surface reaction CHCH2CH2C_ads → CCH2CH2C_ads + H_ads on single-crystal Ru(0001) by rev-vdW-DF2 => breaking C-H bond distance at the TS 1.53 Å, modulus of the imaginary harmonic frequency of the transition structure on a rigid slab 709 cm⁻¹, net atomic Bader charges summed over the adsorbate in the transition state -0.80 e, ΔZPE‡ (forward) -0.09 eV
gaseous Co(acac)3, name: tris(acetylacetonato)cobalt by binary-encounter-Bethe (BEB) theory on Hartree-Fock orbitals with an ωB97M-V threshold (remark: not checked against measurements; Hartree-Fock's electronic state may differ from DFT's) => ionization rate constant Kiz for Maxwellian electrons at Te = 2 eV 1.5e-15 m³/s, ionization rate constant Kiz for Maxwellian electrons at Te = 3 eV 9.2e-15 m³/s, ionization rate constant Kiz for Maxwellian electrons at Te = 5 eV 5.3e-14 m³/s, ionization rate constant Kiz for Maxwellian electrons at Te = 10 eV 2.8e-13 m³/s
dried non-crystalline SiO2 with strained, surface-exposed Si and free OH at an areal density of 1.4 nm⁻², O atom (bonded to H and O; donating an H bond to O) of intact adsorbed H2O2, θ = 0.69 nm⁻² by r²SCAN ΔSCF on r²SCAN+rVV10 geometries (remark: its lab check passed, but had no case like this; one small patch, and a learned potential made the glass; the surface is metastable, as it has a lower form) => O 1s core-level shift excluding final-state screening, relative to the same line of the substrate 1.94 eV
isolated Ir adatom on strained Co(0001) (in-plane εxx = εyy = −1.5%) by RPBE => shortest adatom–Co bond length at the global-minimum site 2.35 Å, Δz from the clean surface's topmost atom, at the most stable binding site 1.86 Å, net atomic charge from Bader analysis at the most stable site -0.43 e, adatom local spin magnetic moment, magnitude, by Hirshfeld analysis at the energetically most favorable site 1.44 μ_B, E(hcp) − E(fcc) -0.102 eV
amorphous InGaZnO4, O atom (bonded to 2 In, 1 Ga and 1 Zn; 2.80 Å from the defect) at interstitial H (charge -1; as a hydroxyl; nearest metals Ga at 2.5 Å, Ga at 2.7 Å, In at 2.7 Å, Zn at 2.7 Å and Ga at 2.8 Å) by HSE06 on r²SCAN geometries (remark: such values missed their lab check; a learned potential made the glass; it may ionize in a larger cell; metals trap two of the electrons, and in HSE06 such forms are almost never as stable as charge +1; includes a lasting rearrangement of the glass) => ¹⁷O quadrupolar coupling constant C_Q -2.05 MHz
bare tungsten(110), reaction MoCp2H2 → C10H11Mo* + H* (by C-H scission; MoCp2H2 = bis(cyclopentadienyl)dihydridomolybdenum) at a full inhibitor layer of bis(dimethylamino)dimethylsilane (bound by SiMe2(NMe2)2 → SiC4H12N* + C2H6N*; 1.3 per nm²), in-plane cell area 1.48 nm² by optB88-vdW//r²SCAN+rVV10 (remark: not checked against measurements; an unconfirmed saddle; other bonds change too; the inhibitors move aside, over an unknown barrier; the top may be a constrained point on the way into the layer) => transition-state energy referenced to the reactants at infinite separation 0.43 eV, activation barrier from the adsorbed state 1.24 eV
gas-phase reaction SiH3(iPr) → SiH2 + C3H8 by PBE0-D3(BJ) => 298 K reaction enthalpy 229.7 kJ/mol, reaction entropy ΔSr (298 K, 1 bar) 149 J/(mol K)
bcc W(110) / 1 atomic plane of bcc Mo(110) / bcc W(110) junction, ordered bottom → top, strained ≤0.4%, close-packed directions in parallel by PBEsol + Landauer transport (remark: the same calculation in r2SCAN missed its lab check on sharp joins of pure metals; an idealized interface) => area-normalized resistance 0.0917 fΩ m², average electron reflection coefficient 7.54 %, area-normalised Landauer conductance, G/A 0.8229 ×10¹⁵ S/m²
W(NtBu)2(NMe2)2 adsorbed on bare monoclinic HfO2(-111), coverage 0.57 per nm², intact by ωB97M-V//r²SCAN+rVV10 (remark: not checked against measurements) => ΔE_ads (negative means binding) -3.26 eV
SiClI2 on Si-terminated h-MoSi2(10-11) by rev-vdW-DF2 (remark: this method missed its lab check; the surface itself rearranges; some starts fell apart, so it may be short-lived) => formation energy w.r.t. HCl(g) + SiH4(g) + HI(g) + H2(g) -3.37 eV
gaseous AlMe(acac), name: (acetylacetonato)(methyl)aluminium by ωB97M-V//ωB97X-D3(BJ) (remark: not checked against measurements) => vertical IP 5.91 eV, AIE 4.73 eV, vertical electron affinity (VEA) 0.33 eV
vacancy-compensated ZrO2:Y (space group Pca21, 6.25 at.% Y on a cation basis, 1.56% of O sites empty, dopants filling neighboring cation planes ⊥ c in turn), tetragonal-phase-mediated homogeneous ferroelectric switching, Zr30Y2O63 supercell, zero external stress by DFT-PBEsol (remark: not checked against measurements) => polarization reversal barrier 20.6 meV per formula unit, ΔE(reversed − initial), same dopant site occupancy 6.4 meV per formula unit
N-doped monoclinic Hf0.5Zr0.5O2 (P21/c) with N on 9.38% of anion sites and charge-compensating vacancies on 4.69% of O sites, unstressed, disorder represented by a single Hf16Zr16O55N6 quasirandom cell by r²SCAN+rVV10 => mean BEC of Hf 5.15 e, mean BEC of Zr 5.10 e, mean BEC of O -2.64 e, mean BEC of N -3.14 e
beta-N4Si3, (V_{N}–Si_{N}) defect complex, first N site 3-coordinate by Si, mean 1.73 Å, second N site 3-coordinate by Si, mean 1.74 Å, spin-only moments 1 μB (charge +1) and 0 μB (charge 0), charge 0 in a higher-lying local minimum by DD-r²SCAN + one-dimensional multiphonon theory with HSE06 coupling (remark: from an extrapolated curve; such values missed their lab check badly, and real capture can be far faster) => hole capture cross section by direct multiphonon emission at room temperature for the defect in charge state 0 2.7e-20 cm²
dissociation of CH2NH2* into CHNH2* and H* on the Si-terminated HfSi(210) surface (lattice parameters b < c < a) by optB88-vdW//rev-vdW-DF2 (remark: not checked against measurements) => reaction energy at infinite separation of the adsorbed species -0.17 eV
a single Ru adatom on Mo(110) with Zr in a quarter of its top layer by RPBE (remark: not checked against measurements; the added element's arrangement is assumed) => lowest-barrier direction's hop activation energy 1.385 eV